Simulation summary

TiSe2, freestanding sheet / PBEsol / VBM depth below vacuum: 6.08 eV
SnZnTe2, freestanding sheet / LAK (remark: doubtful) / VBM depth below vacuum: 5.96 eV
Sb2SSeI2, freestanding sheet, both in-plane lattice constants changed by +1.5% / r2SCAN+D3(BJ) / VBM depth below vacuum: 6.32 eV
GaS, freestanding sheet / PBE+D3(BJ) / VBM depth below vacuum: 6.36 eV
In4Se3S, sheet / PW91 (remark: doubtful) / VBM depth below vacuum: 6.04 eV
ordered Hf0.5Zr0.5PI0.5Cl0.5, freestanding sheet / optB88-vdW / VBM depth below vacuum: 5.81 eV
Mo3Se5S, freestanding sheet, both in-plane lattice constants changed by +0.75% / HSE06 (remark: doubtful) / VBM depth below vacuum: 5.96 eV
ordered Hf0.5Ti0.5Se2, freestanding sheet / HSE06 / VBM depth below vacuum: 5.77 eV
PbSnCl4, freestanding sheet, uniaxially strained by +4% along a shortest lattice vector / HSE06@PBE (remark: doubtful: the step to a band edge, which was taken from another method's bands, may not hold here) / VBM depth below vacuum: 7.39 eV
CrPCl, sheet / WC (remark: doubtful) / VBM depth below vacuum: 6.18 eV
ScBiSe2Te, freestanding sheet / PBEsol (remark: doubtful) / VBM depth below vacuum: 4.84 eV
CuF2, freestanding sheet / PBE+U / VBM depth below vacuum: 9.12 eV
HfS2, freestanding sheet, εxx = +2%, other strain components zero, x ∥ shortest lattice vector / PBE / VBM depth below vacuum: 6.44 eV
InI, freestanding sheet / r2SCAN / VBM depth below vacuum: 4.85 eV
Sb2Te3, freestanding sheet, both in-plane lattice constants changed by -1.5% / PBE / VBM depth below vacuum: 4.98 eV
GeSb2Te4, freestanding sheet, both in-plane lattice constants changed by -0.75% / PBEsol (remark: doubtful) / VBM depth below vacuum: 4.50 eV